| compound | space group | method | average bond length from Ga to its 6 closest atoms [Å] |
|---|---|---|---|
| In5Ga3O12 | P1, no. 1 | PBE | 2.057 |